r2SCAN+rVV10 and r2SCAN gives GeSbF5 [P1] a strongest infrared line of 506 cm-1, a strongest infrared line's intensity of 505 km/mol, a total infrared intensity of 2643 km/mol and a highest polar longitudinal frequency of 613 cm-1.
r²SCAN gives InGaN2 [I-42d] (T = 300 K) a lattice thermal conductivity of 63 W/(m K), an isotopically pure lattice thermal conductivity of 66 W/(m K), a lattice thermal conductivity in 100 nm grains of 22 W/(m K), a lattice thermal diffusivity of 27 mm²/s, an isochoric heat capacity of 2.31 MJ/(m³ K) and a heat capacity weighted anharmonic linewidth percent of frequency of 0.26.
r2SCAN+U+rVV10 gives CsVCl3 [P6_3/mmc] a mean phonon frequency (Cs) of 55 cm-1, a mean phonon frequency (V) of 212 cm-1 and a mean phonon frequency (Cl) of 173 cm-1.
r²SCAN predicts that Zr4GaC2 [Cmcm] has an electron phonon coupling lambda of 0.37, a three lowest branches share of lambda of 16 %, a superconducting temperature of 0.24 K, a superconducting temperature anisotropic of 0.26 K, a superconducting temperature by McMillan's formula of 0.28 K and a superconducting temperature by Allen and Dynes formula of 0.29 K.